Task: estimate the DFT-HSE06 result for K$_2$MgNb$_4$O$_8$ [R$\bar{3}$m].
Answer: volume 12.2 Å³ per atom